DFT results

| Crystal | Symmetry | Case | Theory | Remark | Result |
|---|---|---|---|---|---|
| cubic RuMnCrSb | F-43m | (110) slab, 4.3 Å thick film | PBEsol+SOC | - | work function 4.24 eV |
| tetragonal Al2Pt2Ba | P4/nmm | (100) slab, 4.4 Å thick film | hybrid DFT (HSE06) | - | computed energy band gap 0.00 eV |
| orthorhombic MoV2HfO10 | Pmn21 | tin at the vanadium position (site 2 of 2), 1 in every 4 substituted | DFT (r2SCAN) | - | substitution energy 6.38 eV |
| orthorhombic AlIrLa | Pnma | - | rMS-RPBEl | - | DOS near EF (about ±0.4 eV) 0.595 states/eV per atom |
| tetragonal Al2AgSc2 | P4/mbm | neutral silver antisite on the scandium site, 30 atoms per supercell | hybrid DFT (HSE06) | - | DOS near EF (about ±0.4 eV) 0.505 states/eV per atom |
| orthorhombic GaRu2V2 | Cmcm | - | DFT (LDA) | - | DOS near EF (about ±0.2 eV) 0.495 states/eV per atom |
| cubic PbSn3Cu2 | Pn-3m | - | DFT-PBEsol | - | highest zone-center phonon frequency of the computed cell 153.0 cm⁻¹ |
| trigonal MnYCsBr6 | P312 | potassium at the cesium position, 1 in every 6 substituted | r2SCAN+rVV10 | - | total magnetization of the cell 30 μ_B; maximum spin magnetic moment on a single atom 4.602 μ_B |
| rhombohedral Zr2Al4C5 | R-3m | lanthanum at the zirconium position, 1 in every 8 substituted | PET-OMAD-S (machine-learned potential) | - | substitution energy 3.93 eV |
| rhombohedral ZrMnO3 | R3c | neutral zirconium antisite on the manganese site, pure-element reservoirs, 40-atom supercell | DFT-PBEsol | doubtful: two programs disagree under PBEsol | defect formation energy -1.90 eV |
| monoclinic Fe3V2S4 | Cm | - | MS1 | doubtful | net spin moment 0.45 μ_B/atom |
| Sc3Mo4 | I4/mmm | - | BEEF-vdW | doubtful: it includes the strain energy of another functional's geometry | formation energy 0.01 eV/atom |
| tetragonal InHfSc2 | P4/mmm | - | PET-OMat-S (machine-learned potential) | - | V/N 23.0 Å^3/atom |
| rhombohedral GaIr3Y2 | R-3m | neutral yttrium antisite on the gallium site, pure-element reservoirs, 48-atom supercell | SevenNet-0 (machine-learned potential) | - | defect formation energy 1.32 eV |
| IrPt3Sb8 | R-3 | - | vdW-DF2 | doubtful: it includes the strain energy of another functional's geometry | formation energy -0.03 eV/atom |
| In6TeSe2S12 | I4/m | - | hybrid DFT (HSE06) | - | formation energy referenced to the I4/m phases of In2TeS4 and In2SeS4 3.243 meV atom⁻¹ |
| wurtzite-derived Zn2PN3 | - | germanium at the phosphorus position, 1 in every 6 substituted | hybrid DFT (HSE06) | doubtful: it includes the strain energy of another functional's geometry | substitution energy 3.90 eV |
| orthorhombic InB3P2As2 | Amm2 | neutral arsenic vacancy defect, 72 atoms per supercell | DFT (LDA) | - | DOS near EF (about ±0.4 eV) 0.140 states/eV per atom |
| tetragonal Ir2ErSi2 | I4/mmm | (100) slab, 4.0 Å thick film | DFT-PBEsol | - | spin polarization ratio near the Fermi energy -65.61 %; maximum spin magnetic moment on a single atom 2.465 μ_B |
| tetragonal Ru2CaC2 | I4/mmm | neutral calcium antisite on the ruthenium site, 25 atoms per supercell | DFT (r2SCAN) | - | DOS near EF (about ±0.4 eV) 0.349 states/eV per atom |
| orthorhombic NiCo2Rb2S4 | Fmmm | neutral cobalt vacancy defect, pure-element reservoirs, 36-atom supercell | r2SCAN+rVV10 | - | defect formation energy 1.27 eV |
| tetragonal GaPtSi | P4/nmm | (101) slab, 10.1 Å thick film | DFT (r2SCAN) | - | work function 4.86 eV |
| trigonal CrMgRbF6 | P312 | (11-20) slab, 7.8 Å thick film | hybrid DFT (HSE06) | - | computed energy band gap 4.57 eV |
| YPo | Fm-3m | - | DFT (r2SCAN) | - | formation energy -1.14 eV/atom |
| rhombohedral Sc8C4N | R-3m | - | DFT (LDA) | doubtful: it includes the strain energy of another functional's geometry | formation energy -0.82 eV/atom |
| orthorhombic Al5P2AsSb2 | Imm2 | (100) slab, 4.1 Å thick film | PBEsol+D3 | - | computed energy band gap 1.91 eV |
| orthorhombic MoTi3C3 | Cmcm | (001) slab, 4.3 Å thick film | r2SCAN+SOC | doubtful | DOS near EF (about ±0.2 eV) 0.168 states/eV per atom |
| SnTaTi | - | thin (001)-oriented layer, about 7 Å thick, with antimony in place of the outermost tin | DFT (r2SCAN) | - | work function 3.47 eV |
| TiCoPtAl | I-4m2 | - | DFT-PBEsol | doubtful: the average over energy may be far from the value at the Fermi level itself, and can even change the other way | DOS near EF (about ±0.4 eV) 0.630 states/eV per atom |
| orthorhombic LiO3 | Imm2 | (100) slab, 4.1 Å thick film | hybrid DFT (HSE06) | - | computed energy band gap 0.00 eV |
| hexagonal NiCsBr3 | P63/mmc | (11-20) slab, 14.8 Å thick film | hybrid DFT (HSE06) | - | average nearest-neighbor distance ⟨dNN⟩ 2.775 angstrom; slab thickness d between the centres of the outermost atoms 14.75 angstrom; separation of the closest pair of atoms 2.503 angstrom |
| trigonal Sn3HfS3Se5 | P3m1 | chlorine at the sulfur position (site 3 of 3), 1 in every 9 substituted | PET-OMat-S+D3(BJ) (machine-learned potential) | - | substitution energy -0.57 eV |